DFT results

Formula	Symmetry	System	Theory	Remark	Result
BaNbSbO₆	P-31c	point defect La_Ba, in the growth environment that most promotes this defect	r²SCAN with HSE06 band edges	-	defect formation energy ΔH_D,q (q = +1, E_F = E_V) -2.63 eV
Ca₂Mg₂CuP₃	P6₃/mmc	-	r²SCAN with spin–orbit coupling	The undoped crystal's own electrons and holes change the coefficient by 10 μV/K or more up to 10¹⁹ per cm³ at 900 K, and the second set's often at heavier doping and lower temperature too. Those values hang on the gap, and on giving electrons and holes the same relaxation time. r2SCAN usually makes a gap too narrow. HSE06 gives these bands a gap of 1.15 eV	intrinsic conductivity normalised by the relaxation time τ at 600 K 0.0080 ×10¹⁸ per Ω m s; intrinsic conductivity normalised by the relaxation time τ at 900 K 0.15 ×10¹⁸ per Ω m s
W3MoSe6S2	P3m1	-	r²SCAN with spin–orbit coupling	The undoped crystal's own electrons and holes change the coefficient by 10 μV/K or more up to 10¹⁸ per cm³ at 600 K and up to 10¹⁹ at 900 K, and the second set's often at heavier doping and lower temperature too. Those values, of which some even have their sign reversed, hang on the gap, and on giving electrons and holes the same relaxation time. r2SCAN usually makes a gap too narrow. HSE06 gives these bands a gap of 0.78 eV	intrinsic c-axis thermopower at 300 K 1128 μV/K; intrinsic c-axis thermopower at 600 K 750 μV/K; intrinsic c-axis thermopower at 900 K 557 μV/K
Mn₃C₂	R-3c	-	r²SCAN with spin–orbit coupling	-	anisotropy constant K 0.21 MJ/m³; magnetic anisotropy energy (MAE) 0.021 meV per magnetic atom; magnetic anisotropy field H_K 0.32 T; magnetic hardness parameter √(K/(μ₀M_s²)) 0.31; theoretical (BH)_max 337 kJ/m³
MnRhSbO6	C2/c	-	r²SCAN+U	-	average Bader charge of Mn 1.89 e; average Bader charge of Rh 1.63 e; average Bader charge of Sb 3.03 e; average Bader charge of O -1.09 e
RhPS₄	P-1	-	r²SCAN+rVV10 and r²SCAN	-	hole-polaron mass m_pol 1.6 m0
RbIrF5	C2/c	193Ir Mössbauer spectrum	r2SCAN meta-GGA	-	Mössbauer quadrupole splitting of iridium -1.81 mm/s; electric field gradient V_zz at Ir -11.5 ×10²¹ V/m²; (V_xx − V_yy)/V_zz at the Ir site 0.30
Rb3Cu2PdCl9	P-3m1	-	r2SCAN meta-GGA	-	Curie transition temperature 219 K; magnetic transition temperature from mean-field theory (MFT) 275 K; θ_CW 275 K; magnon bandwidth W 438 meV